DFT results

α-phase AlF₃(11-20), reaction Al* + 3 F* + 3 SiH4(g) → Al vacancy + AlH3(g) + 3 SiH3F(g) at a top Al atom (originally bonded to 5 F), 1.39 nm² supercell by ωB97M-V//r²SCAN+rVV10 (remark: r2SCAN+rVV10 missed its lab check on which materials etch) => net reaction energy per atom removed 5.80 eV
bulk CoCl2 (R-3m), etch reaction CoCl2(s) + 2 CH4(g) → Co(CH3)2(g) + 2 HCl(g) by ωB97M-V//r²SCAN+rVV10 (remark: only r2SCAN+rVV10 has a lab check's verdict) => net reaction energy per atom removed 6.37 eV
fluorinated α-Al2O3(0001), with 15.3 F per nm², reaction Al* + 3 F* + 2 SiBr4(g) → Al vacancy + AlFBr2(g) + 2 SiFBr3(g) at a top Al atom (originally bonded to 3 O and 3 F), 1.37 nm² cell by RPBE//r²SCAN+rVV10 (remark: r2SCAN+rVV10 missed its lab check on which materials etch) => net reaction energy per atom removed 1.92 eV
amorphous-state HfF₄, reaction Hf* + 4 F* + 2 Al(CH3)3(g) → Hf vacancy + HfF2(CH3)2(g) + 2 AlF(CH3)2(g) at a top Hf atom (originally bonded to 6 F), 1.39 nm² supercell by ωB97M-V//r²SCAN+rVV10 (remark: r2SCAN+rVV10 missed its lab check on which materials etch; one site of one small amorphous model) => net reaction energy per atom removed 3.38 eV